Calculated properties

1. monoclinic HfO2 [P21/c], vacancy of O next to interstitial H, on the O site with 3 Hf neighbours at a mean 2.08 Å, net spin 0 μB at charge +3 and 1 μB at charge +2: DD-r²SCAN (remark: one charge is never the lowest (negative U); the pair isn't bound at some charges) transition level above valence band (+3/+2) 3.95 eV, transition level below conduction band (+3/+2) 2.63 eV
2. alpha-aluminum oxide, La<sub>Al</sub>-Y<sub>Al</sub> pair, energetically preferred configuration in each charge state: r²SCAN (remark: one charge would lose its carrier to a band; not checked against measurements) transition level above valence band (+2/+1) -0.13 eV, pressure coefficient of the transition level's height above the valence band (+2/+1) -4 meV/GPa, pressure coefficient of the transition level's depth below the conduction band (+2/+1) 53 meV/GPa